Computed values

With r2SCAN-D4/SMD//B3LYP-D4, we obtain for aqueous-phase scission of the gallium–arsenic bond in Ga(OH)<sub>2</sub>(H<sub>2</sub>O)-AsH<sub>2</sub> (a molecular model for GaAs) by HBr (3 further explicit waters, etchant at 1 mol/L, its parts already together, a path on which the metal first binds the new group) (remark: this method missed its lab check; includes the metal's uptake of water; the metal may hold too few waters) a G(INT2) − G(separated reactants) at 25 °C (bond intact, new non-aqua ligand on the metal) of -12.8 kJ mol⁻¹.